First-principles data

Crystal; System; Method; Remark; Initial-state Zr 3d binding-energy shift (relative to the mean line 3 to 5.5 Å from the metal in the amorphous ZrO2) [eV]
TiN(001)/a-ZrO2/TiN(001) (+5.2 O/nm²); model's only Zr atom bonded to seven O and one N in the amorphous ZrO2 in a stack; PBEsol on r2SCAN geometries; "atoms' shifts narrowly missed their lab check; one small model of the interface; the shift's zero is unsure by a few tenths of an eV"; -0.16